Within r²SCAN, ordered W₀.₅Mo₀.₅GeSi (P4mm, no. 99) is found to have a formation energy of -0.16 eV atom⁻¹.
Within PET-OMAD-S (machine-learned potential), CuAu-ordered InGaSb2 (P-4m2) is found to have a formation energy of -0.09 eV atom⁻¹.
TaSiC₂ (P4̄m2, no. 115) was studied in PET-OMAD-S (machine-learned potential), where its formation energy equals 0.14 eV atom⁻¹.
MgAgAs-type ScAuSn was studied in LDA, where its formation energy equals -0.87 eV atom⁻¹.
Within LDA, ZrHfNb2N4 (P-6m2) (remark: doubtful: it includes the strain energy of another functional's geometry) is found to have a formation energy of -1.83 eV atom⁻¹.
Within r²SCAN, FeAg₃ (Pm3̄m, no. 221) (remark: not the ground state; doubtful: it includes the strain energy of another functional's geometry) is found to have a formation energy of 0.38 eV atom⁻¹.
Within LDA, Al2PSb (R3m) is found to have a formation energy of -0.30 eV atom⁻¹.
zinc-blende ZnSe (F-43m) was studied in PBEsol, where its formation energy equals -0.67 eV atom⁻¹. As measured, it has a formation enthalpy of -38 kcal/mol (298 K).
Within PBEsol, Li2AuSn (F-43m) is found to have a formation energy of -0.56 eV atom⁻¹.
CdBeSSe (P3m1) was studied in PBEsol, where its formation energy equals -0.67 eV atom⁻¹.
KTcSe4 (I41/a) was studied in PBEsol, where its formation energy equals -0.28 eV atom⁻¹.
TaCo₂Ag (P4/mmm, no. 123) was studied in r²SCAN, where its formation energy equals 0.25 eV atom⁻¹.